ωB97X-D3(BJ) predicts that the gas-phase oxidative addition CuI + CH4 → CuH(CH3)I (remark: a species has a lower, rearranged form; a species is a high-lying triplet, not what would really form) has a Cu Hirshfeld charge (product) of 0.37 e.